{"formula": "AuI", "sg": "C2/m", "xc": "rVV10", "average layer-to-layer distance [Å]": 6.310}
{"formula": "NbRhSe2Te2", "sg": "Pm, #6", "xc": "r²SCAN+D3(BJ)", "average layer-to-layer distance [Å]": 6.378}
{"formula": "InSbTe2", "sg": "P21/m, #11", "xc": "rVV10", "average layer-to-layer distance [Å]": 12.84}
{"formula": "Pt3Zr2Se10", "sg": "C2/m, #12", "xc": "r²SCAN+D3(BJ)", "average layer-to-layer distance [Å]": 5.971}
{"formula": "PtSn4S3Se7", "sg": "Cm, #8", "xc": "r²SCAN+rVV10", "average layer-to-layer distance [Å]": 6.062}
{"formula": "Pt4HfS4Se6", "sg": "Cm, #8", "xc": "r²SCAN+D3(BJ)", "average layer-to-layer distance [Å]": 5.726}
{"formula": "C3N2H4I", "sg": "C2/m, #12", "xc": "HSE06+D3", "average layer-to-layer distance [Å]": 3.244}
{"formula": "MoV2S6", "sg": "C2/m, #12", "xc": "r²SCAN+D3(BJ)", "average layer-to-layer distance [Å]": 5.964}
{"formula": "PdBr3", "sg": "C2/m, #12", "xc": "r²SCAN+D3(BJ)", "average layer-to-layer distance [Å]": 5.793}
{"formula": "GeSbTe3", "sg": "P21/m, #11", "xc": "r²SCAN+rVV10", "average layer-to-layer distance [Å]": 10.37}
{"formula": "ReW2S5Se", "sg": "Cm, #8", "xc": "r²SCAN+D3(BJ)", "average layer-to-layer distance [Å]": 6.197}
{"formula": "Sb2STe2", "sg": "P2/m, #10", "xc": "HSE06+D3", "average layer-to-layer distance [Å]": 10.16}